Simulation summary

We ran HSE on Mg and Hf co-doped wurtzite GaN (4.17% and 4.17% of cation sites, respectively) (σ = 0, single SQS configuration, Ga44Mg2Hf2N48) (remark: not checked against measurements) and found that its piezoelectrically stiffened longitudinal sound velocity along the c axis is 7.74 km s⁻¹.
We ran ωB97M-V/SMD//B3LYP-D4 with no outer waters on the aqueous conversion of [Al(C4H5O6)(H2O)4]²⁺ (octahedral, singlet, ligand bound by 1 alcohol OH and 1 carboxyl O, protonated at alcohol O, carboxyl O and coordinated alcohol O) to [Al(C4H5O6)(H2O)5]²⁺ (octahedral, singlet, ligand bound by 1 carboxyl O, protonated at alcohol O ×2 and carboxyl O) (balanced by liquid water; ligand, in any protonation state: L-tartrate) (remark: not checked against measurements) and found that its standard Gibbs energy change at 25 °C is -1.3 kJ mol⁻¹.